Calculated properties

PBEsol run on Sr3Ga3Ge2SbO14 (P321), (0001) in-plane biaxial strain of +3% finished: average volume per atom = 14 Å^3/atom